With TASK on r2SCAN geometries, we obtain for crystalline InGaZnO$_4$ (R3m) at a substitutional Hf doping level of 3.1×10²¹/cm³ (Ga-site fraction 25%) (Ga/Zn layer-ordered crystal, periodic neutral dopants, pristine r2SCAN cell, no SOC) (remark: not checked against measurements) a number of free electrons per dopant of 1. With r2SCAN, we obtain for As-doped 3C-SiC (F-43m) with 6.25% of the C sites substituted (3.0×10²¹ cm⁻³) (neutral dopants on a regular lattice, r2SCAN cell of the dopant-free crystal, SOC off) (remark: not checked against measurements) a number of free electrons per dopant of 1. With r2SCAN, we obtain for crystalline InGaZnO$_4$ (R3m) at a substitutional Nb doping level of 3.1×10²¹/cm³ (Ga-site fraction 25%) (non-SOC calculation, crystal with distinct Ga and Zn layers, ordered array of charge-neutral dopants, local symmetry C$_s$, undoped lattice constants from r2SCAN) (remark: not checked against measurements; another form is close in energy, and other methods may prefer it; one dopant per cell can't show mixed charge states; dopant states pin the Fermi level, so the carrier count is an estimate) a number of free electrons per dopant of 0.80. Calculations on R3m InGaZnO$_4$ with Sn substituted for 4% of the Ga atoms (4.9×10²⁰ cm⁻³) (Ga/Zn layer-ordered crystal, periodic neutral dopants, pristine r2SCAN cell, no SOC) with r2SCAN (remark: not checked against measurements) yield a number of free electrons per dopant of 1. Calculations on Te-doped InAs (F-43m, 6.25% of As sites substituted, 1.1×10²¹ cm⁻³) (periodically arranged neutral impurities, cell dimensions from r2SCAN+rVV10 for the undoped crystal, no spin-orbit interaction) with TASK on r2SCAN geometries (remark: not checked against measurements) yield a number of free electrons per dopant of 1. Calculations on Cl-doped SnO$_2$ (P42/mnm, 2.08% of O sites substituted, 1.1×10²¹ cm⁻³) (periodic doping, neutral dopants in a C$_{2v}$ configuration, cell held at the pristine r2SCAN size and shape, no spin-orbit interaction) with TASK on r2SCAN geometries (remark: not checked against measurements; another form is close in energy, and other methods may prefer it) yield a number of free electrons per dopant of 1. Calculations on Te-doped 3C-SiC (F-43m) with 6.25% of the C sites substituted (3.0×10²¹ cm⁻³) (neutral dopants on a regular lattice, r2SCAN cell of the dopant-free crystal, SOC off) with LAK on r2SCAN geometries (remark: not checked against measurements) yield a number of free electrons per dopant of 2. With r2SCAN, we obtain for SnO$_2$ (P42/mnm) doped on the Sn site at an atomic ratio W/(W + Sn) = 3.12% (8.6×10²⁰ cm⁻³) (neutral dopants on a regular lattice, r2SCAN cell of the dopant-free crystal, SOC off) (remark: not checked against measurements; one dopant per cell can't show mixed charge states) a number of free electrons per dopant of 1. With HSE06 on r2SCAN geometries, we obtain for crystalline InGaZnO$_4$ (R3m) at a substitutional Ge doping level of 3.1×10²¹/cm³ (Zn-site fraction 25%) (Ga/Zn layer-ordered crystal, periodic neutral dopants, pristine r2SCAN cell, no SOC) (remark: not checked against measurements) a number of free electrons per dopant of 2 and a theoretical band gap of the undoped host of 2.996 eV. Calculations on InGaZnO4 (R3m) with Si on 25% of the Ga sites (3.1×10²¹ cm⁻³) (crystal with Ga and Zn in separate layers, periodic array of neutral dopants, at the undoped r2SCAN lattice, no spin-orbit coupling) with TASK on r2SCAN geometries (remark: not checked against measurements) yield a number of free electrons per dopant of 1. Calculations on InGaZnO4 (R3m) with Ti on 11.1% of the Zn sites (1.4×10²¹ cm⁻³) (crystal with Ga and Zn in separate layers, periodic array of neutral dopants, at the undoped r2SCAN lattice, no spin-orbit coupling) with TASK on r2SCAN geometries (remark: not checked against measurements; one dopant per cell can't show mixed charge states) yield a number of free electrons per dopant of 1. Calculations on InGaZnO4 (R3m) with Ta on 6.25% of the In sites (7.7×10²⁰ cm⁻³) (crystal with Ga and Zn in separate layers, periodic array of neutral dopants, at the undoped r2SCAN lattice, no spin-orbit coupling) with LAK on r2SCAN geometries (remark: not checked against measurements) yield a number of free electrons per dopant of 2.